Crystal; Space group; Case; Method; Remark; Work function φ [eV]
Au₃Cu(112̄0) slab; R3̄m, no. 166; 7.1 Å film; DFT-LDA; -; 4.97
RuTa₄(100) slab; I4/m, no. 87; 3.6 Å film; r²SCAN; -; 4.06
AlV₈(110) slab; I4/mmm, no. 139; 12.6 Å film; r²SCAN; -; 4.78
Co₆Ge₆Sc(101̄1) slab; P6/mmm, no. 191; 7.5 Å film; r²SCAN; -; 4.95
Mo4Cr3; I4/mmm; (100) surface, 4.5 Å film; GGA-PBEsol; -; 4.10
SmOF; R-3m; (0001) surface, 12.8 Å film; r2SCAN+SOC; -; 5.03
Rh₂Ta(001) slab; I4₁/amd, no. 141; 12.0 Å film; r2SCAN+SOC; -; 4.80
AlMo₄S₈(001) slab; I4̄m2, no. 119; 14.5 Å film; r²SCAN; doubtful; 5.23